amorphous Ge47S53 by r²SCAN+rVV10 (remark: a learned potential made the glass) -> ⟨Z*⟩ of Ge 2.28 e, ⟨Z*⟩ of S -2.02 e
glassy Si–Mg–O (31.3 at.% Si, 3.1 at.% Mg and 65.6 at.% O) by a learned potential -> volumetric mass density 2.254 g/cm^3, atomic number density ρ0 67.755 atoms/nm³, ⟨CN_cation⟩ 4.035